Computed values

At the r2SCAN level, beta-Sn3N4 (P63/m) shows an electron band mass of 0.09 mₑ.